First-principles data

manganese tetraborate (MnB4O7) (Cmcm) by r²SCAN+U → net magnetic moment μ 0.00 μB/atom
Sm2MoMn3Ge4 (P-4m2) by r2SCAN → incompressibility 96 GPa
Eu3Cu2Se4 (Pnnm) by r2SCAN → atomic volume 25.0 Å^3/atom
NdScB6H24 (Fm-3) by r²SCANh (remark: 4f levels left out) → theoretical smallest direct gap 5.17 eV
Ba2Tc3O8 (Cmmm) by PBE0 → largest local moment 1.57 μ_B, volume magnetization μ_0M 0.00 T
Ga3BaSbO5 (Imma) by r2SCAN → enthalpy of formation -1.81 eV/atom
TlKBr4 (Pnma) by r²SCAN+rVV10 → theoretical smallest direct gap 2.06 eV
Cu2ZnO2 (Ibam) by r2SCAN → volumetric mass density 5.19 g/cm^3, E_compound − E_competing phases 151 meV/atom, cohesion energy 3.80 eV/atom
(100) Mg3Na2F8 surface (C2/m) by r2SCAN → surface energy per unit area 0.36 J m⁻²
Al2Mg2C2S (R-3m) by HSE06 → theoretical energy gap 2.50 eV
NiPd3S (R-3c) by r2SCAN → atomic volume 13.7 Å^3/atom
Al2RuSi (Pna2_1) by r2SCAN → atomic volume 15.0 Å^3/atom
Ga3MoZr (C2) by PBEsol → volumetric mass density 8.25 g/cm^3, total DOS at the Fermi energy 0.49 per eV per atom
Nb2TiSrN5 (P2_1/c) by r2SCAN → volumetric mass density 5.46 g/cm^3, E_compound − E_competing phases -21 meV/atom, cohesion energy 6.19 eV/atom, total DOS at the Fermi energy 0.29 per eV per atom
CrAlO4F (Pnnm) by r²SCAN+rVV10 → volumetric mass density 2.69 g/cm^3, E_compound − E_competing phases 9 meV/atom, cohesion energy 5.33 eV/atom
MnSr2OS3 (P2) by r2SCAN → enthalpy of formation -2.00 eV/atom
Rh2FeHf (I4/mmm) by r2SCAN → shear modulus 45 GPa, elastic modulus (E) 126 GPa
BiRu2O5 (P21/c) by r²SCAN+rVV10 → enthalpy of formation -1.18 eV/atom
GeSb2Po2Se2 (R-3m) by r²SCAN+D4 → atomic volume 29.4 Å^3/atom
Ni3NbSe5 (C2/m) by r²SCAN+rVV10 → largest local moment 1.15 μ_B, volume magnetization μ_0M 0.05 T, absolute DOS spin polarization at E_F 18 %
AgAlI4 (I-4) by the RPA on the volume (on r²SCAN's orbitals) → V_RPA 38.47 Å^3/atom
WFeBr3Cl3 (Pmma) by the RPA on the spins' coupling (on r²SCAN+U's orbitals) → RPA ferromagnetic stabilization energy -274 meV per magnetic atom
Mo6Al4O15 (R-3c) by r²SCAN+U → shear modulus 99 GPa, elastic modulus (E) 259 GPa
thio-LISICON Li4GeS4 by r2SCAN → volumetric mass density 2.26 g/cm^3, E_compound − E_competing phases -22 meV/atom, cohesion energy 3.66 eV/atom [expt.: density 2.255 g/cm³ (orthorhombic, calculated from X-ray cell)]